Computed values

[r2SCAN+rVV10] 2H-tungsten diselenide: lowest optical phonon at the zone centre (negative if imaginary) = 21.79 cm⁻¹
[DFT (PBEsol)] TiSSe, free-standing 2D crystal: lowest optical phonon at the zone centre (negative if imaginary) = 127.1 cm⁻¹
[r2SCAN meta-GGA] CdHgTe2 [P3m1], at 4 GPa: lowest optical phonon at the zone centre (negative if imaginary) = 10.96 cm⁻¹
[PBE+D3(BJ)] PbZrO2Br2 [P4mm]: lowest optical phonon at the zone centre (negative if imaginary) = -49.15 cm⁻¹
[DFT-LDA] alpha-germanium telluride [R3m, No. 160], under uniaxial strain of +1.5% in the [11-20] direction, other dimensions fixed: lowest optical phonon at the zone centre (negative if imaginary) = 74.38 cm⁻¹
[DFT (PBEsol)] Al₂GaSb₃ [Imm2, No. 44], [010] axis strained uniaxially by +0.75%: lowest optical phonon at the zone centre (negative if imaginary) = 57.82 cm⁻¹
[PET-OMat-S+D3(BJ) (machine-learned potential)] α-quartz silica, ε_biax = -2% in the (0001) plane: lowest optical phonon at the zone centre (negative if imaginary) = 133.4 cm⁻¹
[r2SCAN+rVV10] zirconium disulfide [P-3m1, No. 164]: lowest optical phonon at the zone centre (negative if imaginary) = 163.7 cm⁻¹
[MACE-MPA-0 (machine-learned potential)] Hg₂Cd₂S₃Se [P3m1, No. 156]: lowest optical phonon at the zone centre (negative if imaginary) = 20.00 cm⁻¹
[PET-MAD-S 1.6 (machine-learned potential)] W₂TeO₉ [Cmmm, No. 65]: lowest optical phonon at the zone centre (negative if imaginary) = -248.7 cm⁻¹
[PBE+D3(BJ)] wurtzite magnesium telluride [P6₃mc, No. 186]: lowest optical phonon at the zone centre (negative if imaginary) = 34.99 cm⁻¹
[DFT (PBEsol)] bismuth oxysulfide [I4/mmm, No. 139], same cell size and shape as Bi₂O₂Se: lowest optical phonon at the zone centre (negative if imaginary) = -53.52 cm⁻¹